With DFT-PBEsol, we obtain for orthorhombic Ba3Mg6Cu2AgIn3 [Fmm2] a mean distance from Cu to its 5 nearest neighbours of 2.665 Å.
Calculations on monoclinic La2Au2CuPt3 intermetallic [Cm] with DFT-r2SCAN yield a mean distance from Cu to its 5 nearest neighbours of 2.606 Å and a mean distance from Pt to its 5 nearest neighbours of 2.775 Å.